First-principles data

1. NaLiSc2S4 (P3m1), 1 + 1 superlattice: MACE-MPA-0 (machine-learned potential) ΔEf -1.7 eV/atom
2. V3Mo3Si2 (R-3), 2 + 2 superlattice: LDA (remark: doubtful: it includes the strain energy of another functional's geometry) ΔEf -0.5 eV/atom
3. PdPt2NiSiGe (P3m1), 1 + 1 superlattice: MACE-MPA-0 (machine-learned potential) ΔEf -0.5 eV/atom
4. TlAgS (P4/nmm): HSE ΔEf -0.2 eV/atom [lab value: TlAgS (phase not stated): formation enthalpy = -72.9 kJ/mol (298 K, EMF)]
5. PtPdFe3 (I4mm): GGA-PBEsol ΔEf 0.0 eV/atom
6. Cu6SiGe (P21/m), 2 + 2 superlattice: SG4 (remark: doubtful: it includes the strain energy of another functional's geometry) ΔEf -0.1 eV/atom
7. NiAs-type SnCu: GGA-PBEsol ΔEf -0.1 eV/atom
8. MnRuAs2P2 (P2), 2 + 2 superlattice: r²SCAN ΔEf -0.4 eV/atom
9. Pt2NiGa (I4/mmm): GGA-PBEsol ΔEf -0.4 eV/atom
10. TiAlB4 (P6/mmm), 2 + 2 superlattice: PET-MAD-S 1.6 (machine-learned potential) ΔEf -0.6 eV/atom
11. ScGaNb2O8 (P-1), 2 + 2 superlattice: LAK (remark: doubtful: it includes the strain energy of another functional's geometry) ΔEf -3.1 eV/atom
12. Cs2NiRhS4 (P2/c), 2 + 2 superlattice: r²SCAN ΔEf -0.8 eV/atom
13. La2ZnCdSi2 (Imm2), 1 + 1 superlattice: r²SCAN ΔEf -0.6 eV/atom
14. SrAgBiS3 (P21/m): SevenNet-0+D3(BJ) (machine-learned potential) ΔEf -1.0 eV/atom
15. BaAuSn (Pnma): mBEEF (remark: doubtful: it includes the strain energy of another functional's geometry) ΔEf -0.8 eV/atom
16. TlSnBi (P3m1): optB86b-vdW (remark: doubtful: it includes the strain energy of another functional's geometry) ΔEf 0.0 eV/atom